Calculated properties

At the r2SCAN with spin–orbit coupling level, C₁₄H₁₂N₂O₂ in P2₁/c shows a spin splitting ΔE_VB of 0.00 meV, a valence-band linear Rashba/Dresselhaus spin-splitting coefficient of 0.00 eV Å, a conduction-band spin splitting of 0.00 meV and a linear spin-splitting coefficient of the conduction band of 0.00 eV Å.

According to r2SCAN+rVV10, LaGaSe₂ in C2 has a band gap pressure coefficient of -32.1 meV/GPa, a calculated ∂E_g/∂(ln V) of 2.05 eV, a calculated dE_g^dir/d ln V of 1.45 eV and a bulk modulus of 63.9 GPa.

At the r2SCAN+U level, Na₂NpVO₆ in C2/m shows a mean Bader atomic volume of sodium of 8.3 Å3, a mean Bader atomic volume of neptunium of 14.0 Å3, a mean Bader atomic volume of vanadium of 6.9 Å3 and a mean Bader atomic volume of oxygen of 13.8 Å3.

At the r²SCAN level, MgNiRhGa in F-43m shows a ΔH_f of -0.51 eV atom⁻¹.

According to r²SCAN, Sr₅AgO₆ in C2/m has an average spin moment m_s per Ag site including the moments it induces of 1 μ_B.

At the r²SCAN level, La₅RhZn₂ in Pbam shows a resistivity × MFP, worst axis of 41.2 ×10⁻¹⁶ Ω m².

According to r²SCAN, Hf2AuGa3 in Cm has a color coordinate L* of 76, a CIELAB red-green coordinate a* of -1, a CIELAB yellow-blue coordinate b* of 0.00 and a C* value in CIELAB color space of 1.

At the r2SCAN+rVV10 level, Ca₃Bi₄ in Cmcm shows a resistivity × MFP, worst axis of 79.0 ×10⁻¹⁶ Ω m².